compound  space group  case  method  remark  result
AuAl  P4/nmm  (001) surface, 10.5 Å film  PBEsol  doubtful  work function 4.35 eV
Ru2Ni  Cmcm  (001) surface plane, 10.5 Å thick layer  HSE06  -  work function 4.99 eV
SrNiSn2Ge  I4mm  neutral point defect Ni_Ge, supercell size: 25 atoms  PBEsol  -  DOS within ~0.4 eV of EF 0.430 states/eV per atom
Nb2GaN  P63/mmc  neutral Ar interstitial, 32-atom cell  PBEsol  -  maximum atomic displacement in the host lattice 1.336 Å